First-principles data

- gaseous SnCl4, name: tin tetrachloride: PBE0-D3(BJ)//ωB97X-D3(BJ) (remark: not checked against measurements) ionization energy without geometry relaxation 11.60 eV, adiabatic ionization potential 11.07 eV, vertical electron affinity 1.40 eV, adiabatic electron affinity (EA_a) 2.50 eV, vertical detachment energy (VDE) of the anion 3.69 eV
- gaseous MoMeF, name: fluoro(methyl)molybdenum: PBE0-D3(BJ)//ωB97X-D3(BJ) (remark: not checked against measurements) ionization energy without geometry relaxation 8.16 eV, adiabatic ionization potential 8.03 eV, vertical electron affinity 0.52 eV
- gaseous IrF6, name: iridium hexafluoride: PBE0-D3(BJ)//ωB97X-D3(BJ) (remark: not checked against measurements) ionization energy without geometry relaxation 13.34 eV, adiabatic ionization potential 13.18 eV
- gaseous InH2(OMe), name: dihydrido(methoxo)indium: ωB97M-V//ωB97X-D3(BJ) (remark: not checked against measurements) ionization energy without geometry relaxation 9.57 eV, adiabatic ionization potential 8.73 eV, vertical electron affinity 0.04 eV, adiabatic electron affinity (EA_a) 0.67 eV, vertical detachment energy (VDE) of the anion 1.51 eV
- gaseous TaF5(OH2), name: aquapentafluorotantalum: r2SCAN-D4//ωB97X-D3(BJ) (remark: not checked against measurements) ionization energy without geometry relaxation 12.89 eV, adiabatic IP (cation undergoes rearrangement) 11.67 eV, vertical electron affinity 0.41 eV, adiabatic electron affinity (EA_a) 0.47 eV, vertical detachment energy (VDE) of the anion 1.67 eV
- gaseous nPrSH, name: 1-propanethiol: CCSD(T)//ωB97X-D3(BJ) ionization energy without geometry relaxation 9.24 eV, adiabatic ionization potential 9.15 eV
- gaseous SnF4(NH3), name: amminetetrafluorotin: B2GP-PLYP-D3(BJ)//ωB97X-D3(BJ) (remark: not checked against measurements) ionization energy without geometry relaxation 13.37 eV, adiabatic ionization energy (cation is a weakly bound complex of fragments) 10.66 eV, vertical electron affinity 0.50 eV, adiabatic electron affinity (EA_a) 1.45 eV, vertical detachment energy (VDE) of the anion 2.99 eV
- gaseous GaMe2(NH3), name: amminedimethylgallium: ωB97M-V//ωB97X-D3(BJ) (remark: not checked against measurements) ionization energy without geometry relaxation 5.97 eV, adiabatic ionization potential 4.87 eV, vertical electron affinity 0.04 eV, adiabatic electron affinity (AEA) with the anion as a loose complex of fragments 0.67 eV, anion vertical detachment energy (anion consists of loosely bound fragments) 1.49 eV